| Crystal | Symmetry | System | Method | Remark | Result |
|---|---|---|---|---|---|
| MgBeCu₂F₈ | P1̄ | - | WC | doubtful: it includes the strain energy of another functional's geometry | mixing enthalpy with respect to P21/c MgCuF₄ and P21/c BeCuF₄ 8.938 meV per atom |
| AlB₄N₅ | Imm2 | - | DFT-r2SCAN | doubtful | m_e* 0.40 mₑ |
| ordered SnS₁.₅Se₀.₅ | Pmn2₁ | - | DFT (LDA) | doubtful: it includes the strain energy of another functional's geometry | ΔH_f -0.47 eV/atom |
| YScRuAg | P4mm | - | DFT-r2SCAN | - | volume 19.9 Å³/atom |
| CaLa₂Se₄ | Fd3̄m | - | DFT-PBEsol | doubtful | directionally averaged hole effective mass (harmonic mean) 0.925 mₑ |
| ScZrP₂ | P4/mmm | - | BEEF-vdW | without LO-TO splitting | ω_max(Γ) 332 cm-1 |
| ordered CuIn₀.₅Ga₀.₅Se₁.₅S₀.₅ | P1 | - | DFT-HSE06 | - | lowest ω_opt(Γ) (< 0 if imaginary) 62.47 cm-1 |
| CuPtF6 | R-3 | +2% uniaxial strain along [0001] | DFT-PBEsol | - | lowest ω_opt(Γ) (< 0 if imaginary) 117.6 cm-1 |
| Au₃Sn₆Bi₂Sb | C2/m | - | PET-OMat-S (machine-learned potential) | - | volume 27.2 Å³/atom |
| Ca₂CuB | R3m | - | SevenNet-l3i5 (machine-learned potential) | - | lowest ω_opt(Γ) (< 0 if imaginary) 119.2 cm-1 |
| KLi₄CuO₂Se | P4/mmm | - | DFT-PBEsol | - | directionally averaged hole effective mass (harmonic mean) 0.595 mₑ; arithmetic mean of the Voigt and Reuss shear moduli 19.87 GPa; Hill Young's modulus E_H 52.01 GPa; elastic stiffness c11 61.18 GPa; elastic stiffness c12 47.71 GPa |
| ordered Ge₀.₅Si₀.₅O₂ | P2/c | - | DFT-r2SCAN | without LO-TO splitting | ω_max(Γ) 879 cm-1 |